Simulation summary

Within DFT (LDA), stibnite Sb2S3 (Pnma) (remark: doubtful: it includes the strain energy of another functional's geometry) is found to have an E_form of -0.4 eV atom⁻¹. In experiments on it, the formation enthalpy is -157.7 kJ/mol (298 K).
Within DFT-PBEsol, Co4Cu3 (I4/mmm) is found to have an E_form of 0.1 eV atom⁻¹.